formula, case, theory, remark, result
non-crystalline In-Zn oxide of metal composition In:Zn = 2:1, "O atom (bonded to 1 In and 3 Zn; 3.44 Å from the defect) at an O vacancy (charge +2; the missing O was bonded to 3 In; nearest metals In at 2.0 Å, In at 2.3 Å, Zn at 3.3 Å, In at 3.3 Å and In at 3.6 Å)", r2SCAN meta-GGA, such values missed their lab check; a learned potential made the glass; the structure isn't a minimum in HSE06; includes a lasting rearrangement of the glass, NQCC C_Q for ¹⁷O -2.89 MHz; quadrupolar asymmetry parameter η_Q 0.63
non-crystalline Ga-Zn oxide of metal composition Ga:Zn = 2:1, "O atom (bonded to 2 Ga and 1 Zn; 2.99 Å from the defect) at an O vacancy holding one H (charge +1; as H on metal; the missing O was bonded to 2 Ga and 1 Zn; nearest metals Ga at 1.6 Å, Zn at 1.9 Å, Ga at 2.1 Å, Zn at 3.4 Å and Zn at 3.7 Å)", r2SCAN meta-GGA, such values missed their lab check; a learned potential made the glass, NQCC C_Q for ¹⁷O 5.45 MHz; quadrupolar asymmetry parameter η_Q 0.28
non-crystalline Ga-Zn oxide of metal composition Ga:Zn = 1:1, "O atom (bonded to 2 Ga and 1 Zn; 3.44 Å from the defect) at interstitial H (charge +1; as a hydroxyl; nearest metals Zn at 2.4 Å, Zn at 2.4 Å, Zn at 2.4 Å, Zn at 2.7 Å and Ga at 2.7 Å)", LAK on r2SCAN geometries, such values missed their lab check; a learned potential made the glass, NQCC C_Q for ¹⁷O 5.23 MHz
amorphous In-Ga-Zn oxide (In:Ga:Zn = 3:2:1), "O atom (bonded to 2 Ga and 1 Zn; 2.82 Å from the defect) at interstitial H (charge +1; as a hydroxyl; nearest metals Ga at 2.5 Å, In at 2.6 Å, In at 2.8 Å, In at 3.1 Å and In at 3.3 Å)", r2SCAN meta-GGA, such values missed their lab check; a learned potential made the glass, NQCC C_Q for ¹⁷O 5.67 MHz; quadrupolar asymmetry parameter η_Q 0.33
non-crystalline In-Zn oxide of metal composition In:Zn = 1:3, "O atom (bonded to 1 In and 3 Zn; 3.24 Å from the defect) at interstitial H (charge -1; as a hydroxyl; nearest metals Zn at 2.2 Å, Zn at 2.4 Å, Zn at 2.5 Å, Zn at 2.5 Å and Zn at 2.6 Å)", r2SCAN meta-GGA, "such values missed their lab check; a learned potential made the glass; it may ionize in a larger cell; metals trap two of the electrons, and in HSE06 such forms are almost never as stable as charge +1", NQCC C_Q for ¹⁷O 3.23 MHz; quadrupolar asymmetry parameter η_Q 0.78
non-crystalline In-Ga oxide of metal composition In:Ga = 1:2, "O atom (neighbours Ga at 1.86 Å (which has 4 O), In at 2.09 Å (5 O), In at 2.18 Å (4 O); 2.62 Å from the defect) at an O vacancy holding one H (charge -1; as H on metal; the missing O was bonded to 2 In and 1 Ga; nearest metals In at 1.6 Å, Ga at 1.8 Å, In at 2.5 Å, Ga at 3.1 Å and Ga at 3.3 Å)", r2SCAN meta-GGA, "such values missed their lab check; a learned potential made the glass; metals trap two of the electrons, and in HSE06 such forms are almost never as stable as charge +1", NQCC C_Q for ¹⁷O 4.28 MHz; quadrupolar asymmetry parameter η_Q 0.68
non-crystalline Ga-Zn oxide of metal composition Ga:Zn = 1:5, "O atom (bonded to 4 Zn; 3.40 Å from the defect) at an O vacancy holding one H (charge -1; as H on metal; the missing O was bonded to 4 Zn; nearest metals Zn at 1.6 Å, Zn at 1.7 Å, Zn at 1.7 Å, Zn at 2.2 Å and Zn at 3.5 Å)", LAK on r2SCAN geometries, "such values missed their lab check; a learned potential made the glass; metals trap two of the electrons, and in HSE06 such forms are almost never as stable as charge +1", NQCC C_Q for ¹⁷O 4.44 MHz
non-crystalline In-Zn oxide of metal composition In:Zn = 1:1, "O atom (bonded to 3 In; to 4 In without the defect; 3.27 Å from the defect) at interstitial H (charge -1; as a hydroxyl; nearest metals Zn at 2.3 Å, Zn at 2.5 Å, In at 2.8 Å, Zn at 3.3 Å and In at 3.3 Å)", r2SCAN meta-GGA, "such values missed their lab check; a learned potential made the glass; it may ionize in a larger cell; metals trap two of the electrons, and in HSE06 such forms are almost never as stable as charge +1", NQCC C_Q for ¹⁷O 4.42 MHz; quadrupolar asymmetry parameter η_Q 0.50
non-crystalline In-Zn oxide of metal composition In:Zn = 1:5, "O atom (bonded to 1 In and 3 Zn; 3.29 Å from the defect) at an O vacancy (charge 0; the missing O was bonded to 1 In and 3 Zn; nearest metals Zn at 1.7 Å, In at 1.8 Å, Zn at 2.1 Å, Zn at 2.2 Å and Zn at 3.2 Å)", LAK on r2SCAN geometries, such values missed their lab check; a learned potential made the glass; includes a lasting rearrangement of the glass, NQCC C_Q for ¹⁷O -1.81 MHz
amorphous indium gallium zinc oxide with an atomic ratio of In:Ga:Zn = 5:1:3, "O atom (bonded to 1 Ga and 3 Zn; 3.19 Å from the defect) at interstitial H (charge -1; as H on metal; nearest metals In at 2.0 Å, In at 2.0 Å, Zn at 2.6 Å, Zn at 3.0 Å and Ga at 3.2 Å)", r2SCAN meta-GGA, such values missed their lab check; a learned potential made the glass; usually not the lowest form at this charge, NQCC C_Q for ¹⁷O 3.10 MHz; quadrupolar asymmetry parameter η_Q 0.57
amorphous Ga-Zn oxide (Ga:Zn = 5:1), "O atom (bonded to 2 Ga and 1 Zn; 3.98 Å from the defect) at interstitial H (charge -1; as H on metal; nearest metals Zn at 1.7 Å, Ga at 1.7 Å, Zn at 2.5 Å, Ga at 2.9 Å and Ga at 3.1 Å)", LAK on r2SCAN geometries, such values missed their lab check; a learned potential made the glass; usually not the lowest form at this charge, NQCC C_Q for ¹⁷O 5.76 MHz
amorphous In-Zn oxide (In:Zn = 1:2), "O atom (bonded to 2 In and 2 Zn; 2.81 Å from the defect) at an O vacancy holding one H (charge -1; as H on metal; the missing O was bonded to 5 Zn; nearest metals Zn at 1.8 Å, Zn at 1.9 Å, Zn at 2.1 Å, Zn at 2.2 Å and Zn at 2.3 Å)", r2SCAN meta-GGA, "such values missed their lab check; a learned potential made the glass; it may ionize in a larger cell; metals trap two of the electrons, and in HSE06 such forms are almost never as stable as charge +1", NQCC C_Q for ¹⁷O -1.46 MHz; quadrupolar asymmetry parameter η_Q 0.84
amorphous indium gallium zinc oxide with an atomic ratio of In:Ga:Zn = 2:1:3, "O atom (bonded to 3 In and 1 Zn at 2.07 to 2.36 Å), defect-free, melt-quenched sample 3", LAK on r2SCAN geometries, such values missed their lab check; a learned potential made the glass, NQCC C_Q for ¹⁷O 2.52 MHz
amorphous In-Ga-Zn oxide (In:Ga:Zn = 1:4:1), "O atom (bonded to 3 Ga; 3.84 Å from the defect) at interstitial H (charge -1; as H on metal; nearest metals In at 1.7 Å, Ga at 2.6 Å, In at 2.7 Å, Ga at 2.8 Å and Zn at 2.8 Å)", HSE06 on r2SCAN geometries, such values missed their lab check; a learned potential made the glass; usually not the lowest form at this charge, NQCC C_Q for ¹⁷O 5.93 MHz
amorphous InGaZnO4 (cooled at 270 K/ps), "O atom (bonded to 3 Ga; 3.20 Å from the defect) at interstitial H (charge +1; as a hydroxyl; nearest metals Zn at 2.3 Å, Zn at 2.6 Å, In at 2.7 Å, Ga at 2.7 Å and Zn at 2.7 Å)", r2SCAN meta-GGA, such values missed their lab check; a learned potential made the glass, NQCC C_Q for ¹⁷O 4.05 MHz; quadrupolar asymmetry parameter η_Q 0.67
amorphous indium gallium zinc oxide with an atomic ratio of In:Ga:Zn = 2:3:1, "O atom (bonded to 2 Ga and 1 Zn at 1.83 to 1.97 Å), defect-free, melt-quenched sample 8", r2SCAN with semicore states, such values missed their lab check; a learned potential made the glass, NQCC C_Q for ¹⁷O 5.39 MHz
amorphous In-Ga oxide (In:Ga = 1:5), "O atom (bonded to 3 Ga; 3.79 Å from the defect) at interstitial H (charge +1; as a hydroxyl; nearest metals Ga at 2.4 Å, Ga at 2.5 Å, Ga at 2.6 Å, Ga at 2.8 Å and Ga at 3.1 Å)", r2SCAN meta-GGA, such values missed their lab check; a learned potential made the glass; includes a lasting rearrangement of the glass, NQCC C_Q for ¹⁷O 6.71 MHz; quadrupolar asymmetry parameter η_Q 0.07
amorphous In-Ga-Zn oxide (In:Ga:Zn = 2:1:1), "O atom (bonded to 1 In and 2 Ga; 2.88 Å from the defect) at an O vacancy holding one H (charge -1; as H on metal; the missing O was bonded to 1 In, 1 Ga and 1 Zn; nearest metals Ga at 1.5 Å, In at 1.8 Å, Zn at 2.1 Å, In at 3.6 Å and In at 3.6 Å)", HSE06 on r2SCAN geometries, "such values missed their lab check; a learned potential made the glass; it may ionize in a larger cell; metals trap two of the electrons, and in HSE06 such forms are almost never as stable as charge +1", NQCC C_Q for ¹⁷O 5.44 MHz
non-crystalline In-Ga oxide of metal composition In:Ga = 3:1, "O atom (bonded to 3 In; 2.80 Å from the defect) at interstitial H (charge -1; as H on metal; nearest metals In at 1.8 Å, In at 1.9 Å, Ga at 2.8 Å, In at 3.1 Å and In at 3.4 Å)", LAK on r2SCAN geometries, such values missed their lab check; a learned potential made the glass; usually not the lowest form at this charge, NQCC C_Q for ¹⁷O 5.97 MHz
non-crystalline Ga-Zn oxide of metal composition Ga:Zn = 1:2, "O atom (bonded to 1 Ga and 2 Zn; 3.47 Å from the defect) at an O vacancy (charge +2; the missing O was bonded to 1 Ga and 3 Zn; nearest metals Zn at 2.5 Å, Zn at 2.7 Å, Zn at 2.8 Å, Zn at 2.9 Å and Ga at 3.0 Å)", HSE06 on r2SCAN geometries, such values missed their lab check; a learned potential made the glass; includes a lasting rearrangement of the glass, NQCC C_Q for ¹⁷O 5.12 MHz
non-crystalline Ga₂O₃, "O atom (bonded to 4 Ga; 3.95 Å from the defect) at an O vacancy (charge 0; the missing O was bonded to 4 Ga; nearest metals Ga at 1.2 Å, Ga at 1.7 Å, Ga at 2.2 Å, Ga at 2.5 Å and Ga at 3.5 Å)", HSE06 on r2SCAN geometries, such values missed their lab check; a learned potential made the glass, NQCC C_Q for ¹⁷O 3.08 MHz
amorphous In-Ga-Zn oxide (In:Ga:Zn = 1:2:1), "O atom (bonded to 2 In and 2 Zn at 1.96 to 2.10 Å), defect-free, quenched sample 6", LAK on r2SCAN geometries, such values missed their lab check; a learned potential made the glass, NQCC C_Q for ¹⁷O -2.08 MHz
non-crystalline In-Ga oxide of metal composition In:Ga = 2:1, "O atom (bonded to 3 In; 3.30 Å from the defect) at an O vacancy holding one H (charge -1; as H on metal; the missing O was bonded to 4 In; nearest metals In at 2.0 Å, In at 2.2 Å, In at 2.4 Å, In at 2.6 Å and Ga at 3.4 Å)", LAK on r2SCAN geometries, "such values missed their lab check; a learned potential made the glass; it may ionize in a larger cell; metals trap two of the electrons, and in HSE06 such forms are almost never as stable as charge +1; includes a lasting rearrangement of the glass", NQCC C_Q for ¹⁷O 5.14 MHz
amorphous indium gallium zinc oxide with an atomic ratio of In:Ga:Zn = 1:3:6, "O atom (bonded to 1 In and 3 Zn; 2.73 Å from the defect) at an O vacancy with one H 4.2 Å away (charge -1; as H on metal; the missing O was bonded to 1 Ga and 3 Zn; the metals nearest to the vacant site are Zn at 1.4 Å, Zn at 1.4 Å, Zn at 1.6 Å, Zn at 3.4 Å and Zn at 3.4 Å)", r2SCAN meta-GGA, "such values missed their lab check; a learned potential made the glass; metals trap two of the electrons, and in HSE06 such forms are almost never as stable as charge +1", NQCC C_Q for ¹⁷O 2.40 MHz; quadrupolar asymmetry parameter η_Q 0.36